{"compound": "anatase TiO2", "space_group": "I41/amd", "system": "Sc on Ti's site, net spin 1 μB at charge 0 and 0 μB at charge -1", "method": "DD-r2SCAN", "remark": "the same atoms are lower as another defect; from an extrapolated curve; such values missed their lab check", "relaxation energy in charge state 0, from the equilibrium geometry of charge state -1 [eV]": 1.22, "mean number of phonons emitted (Huang–Rhys factor) on relaxing in charge state 0 from the charge -1 geometry": 28}
{"compound": "C", "space_group": "Fd-3m", "system": "Co on C's site, charge -2, 3 unpaired electrons, no free-carrier scattering, 1e20 defects/cm³", "method": "r2SCAN + T-matrix and Boltzmann transport", "remark": "this method missed its lab check on dopants that give free carriers; leaves out scattering by the defect's spin or reorientation", "reduction in lattice thermal conductivity at 300 K [%]": 76, "defect contribution to the thermal resistivity at 300 K [m K/kW]": 1.3}
{"compound": "m-zirconium oxide", "system": "(Cl_O + Sr_Zr) complex, defect charge +3, O site with CN = 3, host d(O–Zr) = 2.05–2.16 Å", "method": "r2SCAN meta-GGA", "remark": "such values missed their lab check", "initial-state O 1s core-level shift (CLS, binding-energy scale) from pristine bulk for one atom in the shell 3.4 Å from the defect center, higher in value of the shell's 2 site classes [eV]": 1.12, "initial-state O 1s core-level shift (CLS) in binding energy vs. pristine bulk, mean over 2 atoms 3.9 Å from the defect centre [eV]": 1.17, "O 1s binding energy shift relative to defect-free bulk in the initial-state approximation (single atom 4.7 Å from the defect centre) [eV]": 0.81, "O 1s binding energy shift relative to defect-free bulk in the initial-state approximation (single atom 5.7 Å from the defect centre) [eV]": 0.87}
{"compound": "amorphous In-Ga-Zn-O (In:Ga:Zn = 3:1:2)", "system": "O atom (neighbours Zn at 2.02 Å (which has 4 O), In at 2.10 Å (5 O), In at 2.17 Å (5 O), Zn at 2.39 Å (5 O)), quenched structure 5, no defects, broadening of 1 eV, energy axis shifted so the ZnO peak matches experiment", "method": "LAK with a full core hole on r2SCAN geometries", "remark": "not checked against measurements; a learned potential made the glass", "oxygen K-edge photoabsorption cross section at peak 1 of 3 [Mb]": 0.71, "σ_abs at O K-edge peak 2 of 3 [Mb]": 0.82, "O K-edge XANES peak cross-section (peak 3 of 3) [Mb]": 0.44}
{"compound": "gold", "space_group": "Fm-3m", "system": "C–vacancy complex", "method": "r2SCAN meta-GGA", "remark": "not checked against measurements", "log10 of the vacancy-to-host-atom ratio at which half of the carbon is trapped at 100 °C": -3.1, "log10 of the vacancy-to-host-atom ratio at which half of the carbon is trapped at 400 °C": -2.0, "log10 of the vacancy-to-host-atom ratio at which half of the carbon is trapped at 800 °C": -1.5}
{"compound": "amorphous Ga-Zn oxide (Ga:Zn = 5:1)", "system": "Ga atom (neighbours O at 1.84, 1.84 and 1.88 Å; H at 1.55 Å; nearest metal Zn at 3.01 Å; 1.55 Å from the defect) at an O vacancy with one H 3.9 Å away (charge -1; as H on metal; the missing O was bonded to 2 Ga and 2 Zn; the metals nearest to the vacant site are Ga at 1.4 Å, Ga at 1.7 Å, Ga at 2.1 Å, Ga at 3.0 Å and Ga at 3.6 Å)", "method": "HSE06 on r2SCAN geometries", "remark": "such values missed their lab check; a learned potential made the glass; metals trap two of the electrons; the sign means little, as η is near 1", "C_Q(⁷¹Ga) [MHz]": 21.0, "EFG asymmetry parameter η": 0.90}
{"compound": "clean AlN(10-10) surface", "system": "reaction B(C2H5)3(g) → B(C2H5)2* + C2H5* (dissociative adsorption; B(C2H5)2 goes to the N atom and C2H5 to the Al atom) at two top atoms that face each other across a trough (bare Al and bare N), simulation cell of area 1.23 nm²", "method": "HSE06-D3(BJ)//r2SCAN+rVV10", "remark": "its k-points omit Γ, so the gap may be too wide", "calculated pre-reaction bandgap of the thin slab with surface states included [eV]": 4.17, "vacuum-aligned highest occupied eigenvalue of the initial slab [eV]": -6.33, "slab ε_LUMO referenced to the vacuum level (before reaction) [eV]": -2.16, "calculated HOMO–LUMO gap of the thin slab at the TS (including surface states) [eV]": 3.79, "calculated band gap of the thin slab with adsorbed products (surface states included) [eV]": 3.64}
{"compound": "reaction CH* → C* + H* on Sc/Si-terminated ScSi(010) (axes c < a < b)", "method": "optB88-vdW//rev-vdW-DF2", "remark": "not checked against measurements", "reaction energy at infinite separation of the adsorbed species [eV]": 0.50}
{"compound": "P at the Σ13 (431)[-111] STGB in fcc Cu", "system": "solute swapped for a Cu atom 2.2 Å from the plane of the boundary, one per 0.98 nm² of boundary area", "method": "r2SCAN meta-GGA", "remark": "this method missed its lab check", "E_seg relative to a substitutional site in bulk Cu (negative if bound) [eV]": -0.58}
{"compound": "Ga-Zn-O in the amorphous phase (Ga:Zn at. ratio 2:1)", "system": "O atom (bonded to 1 Ga and 3 Zn; 3.95 Å from the defect) at interstitial H (charge +1; as a hydroxyl; nearest metals Zn at 2.4 Å, Zn at 2.5 Å, Ga at 2.6 Å, Zn at 2.7 Å and Ga at 3.0 Å)", "method": "HSE06 on r2SCAN geometries", "remark": "such values missed their lab check; a learned potential made the glass; includes a lasting rearrangement of the glass", "¹⁷O NMR quadrupolar coupling parameter C_Q [MHz]": -3.37}
{"compound": "near-interface O vacancy with H incorporated in an amorphous Al2O3/bixbyite In2O3(001) stack", "system": "0.0 angstroms inside the Al2O3 (amorphous) from interface 2", "method": "HSE06 hybrid DFT", "remark": "one site in one model; the passivant doesn't stay bonded at the defect; its depth differs with its charge", "total spin magnetization in charge state +1 [μ_B]": 0.00, "closest-neighbor bond length of the H atom, to O, charge state +1 [Å]": 0.993, "Q(H) from IAO analysis, charge state +1 [e]": 0.38}
{"compound": "the second intermediate in the aqueous cleavage of the Hf-O bond of HfF3-OSi(OH)3 (a cluster model of a silicate of Hf) by HF", "system": "3 further explicit waters, etchant at 1 mol/L, a path on which the metal first binds the new group; at this point: with the bond whole and a new group other than water on the metal", "method": "ωB97M-V/SMD//B3LYP-D4", "WBI of the Hf–O bond to the leaving group": 0.34, "q_IAO(leaving O) [e]": -0.86}